DFT results

compound; symmetry; theory; result; experiment
Na2W5O16; No. 42; r²SCAN; formation energy -2.3 eV/atom; -
Zr3Te4; No. 166; r2SCAN+rVV10; "density 6.90 g/cm³; energy above competing phases 94 meV/atom; cohesive energy 4.98 eV/atom; states at Fermi level 0.70 per eV per atom"; -
Hf2TcCu; No. 225; r²SCAN; magnetic moment 0.0 μB/atom; -
CaIrIn4; No. 51; r²SCAN; magnetic moment 0.0 μB/atom; -
TeF4; P212121; r2SCAN+rVV10; "density 4.78 g/cm³; energy above competing phases -196 meV/atom; cohesive energy 3.48 eV/atom"; density 4.22 g/cm³ (orthorhombic, single crystal, pycnometry)
Cd3Te2Cl2; No. 199; HSE; calculated band gap 2.6 eV; -
Ag2Pb3Se4; R-3m; r2SCAN+rVV10; "density 8.12 g/cm³; energy above competing phases 17 meV/atom; cohesive energy 3.41 eV/atom"; -
CuAuO2; P63/mmc; r²SCAN; "density 10.37 g/cm³; cohesive energy 3.74 eV/atom; states at Fermi level 0.299 per eV per atom"; -
lead nickelate; No. 148; r2SCAN+U; magnetic moment 0.0 μB/atom; -
LuPt2In; No. 44; r²SCAN; formation energy -1.0 eV/atom; -
KMnCrCl6; Pc; GGA-PBE; formation energy -1.3 eV/atom; -
NbRhBe4; No. 65; r²SCAN; calculated band gap 0.0 eV; -